- NaAu(SO4)2 (space group P21/c): r2SCAN meta-GGA lattice vibrational free energy at 50 K 88 meV atom⁻¹, lattice vibrational free energy at 100 K 86 meV atom⁻¹, lattice vibrational free energy at 200 K 75 meV atom⁻¹, lattice vibrational free energy at 298 K 57 meV atom⁻¹, lattice vibrational free energy at 600 K -29 meV atom⁻¹, lattice vibrational free energy at 1000 K -194 meV atom⁻¹
- monoclinic Li2Mn(SO4)2: r2SCAN+U lattice vibrational free energy at 50 K 91 meV atom⁻¹, lattice vibrational free energy at 100 K 90 meV atom⁻¹, lattice vibrational free energy at 200 K 82 meV atom⁻¹, lattice vibrational free energy at 298 K 67 meV atom⁻¹, lattice vibrational free energy at 600 K -9 meV atom⁻¹, lattice vibrational free energy at 1000 K -160 meV atom⁻¹